Calculated properties

Q: What does hybrid DFT (HSE06) give for orthorhombic Sr2Ge (Pnma)?
A: The computed least direct gap is 0.81 eV and the computed band gap with spin-orbit coupling is 0.80 eV.